A C atom (bonded to H and 2 C, and to Mo of the surface; C-C 1.44 to 1.45 Å, C-surface Mo 2.61 Å) of intact adsorbed NiCp2 on bare Mo(110) slab (coverage 0.89 per nm²) was studied in r2SCAN ΔSCF on r2SCAN+rVV10 geometries (remark: not checked against measurements; partly dissociated, with a bond stretched by over 18%; at best metastable, as a reacted form is lower), where its core-level C 1s binding-energy shift (relative to C bonded to 4 H in gaseous CH4, after adding the adsorbate-free surface's work function) equals -1.75 eV, its initial-state part of the C 1s shift (relative to C bonded to 4 H in gaseous CH4, after adding the adsorbate-free surface's work function) equals 2.50 eV and its final-state (screening) part of the C 1s shift (relative to C bonded to 4 H in gaseous CH4, after adding the adsorbate-free surface's work function) equals -4.25 eV. Within TASK on r2SCAN geometries, InSb (F-43m) with C on 1.56% of the Sb sites (2.3×10²⁰ cm⁻³) (periodic array of neutral dopants, at the undoped r2SCAN+rVV10 lattice, no spin-orbit coupling) (remark: not checked against measurements) is found to have a Fermi level below the valence band edge (undoped host with as many holes in rigid bands) of 0.134 eV and a density of states at the Fermi level (undoped host with as many holes in rigid bands) of 2.6e+21 per eV per cm³.